Calculated properties

Crystal & Symmetry & Functional & Remark & Formation energy per atom [eV/atom] & expt. \\
\hline
Li$_{2}$HfO$_{3}$ (lithium hafnate) & C2/m & rVV10 & doubtful: it includes the strain energy of another functional's geometry & -2.99 & Li2HfO3 (monoclinic, C2/c): formation enthalpy -1774 kJ/mol (298 K) \\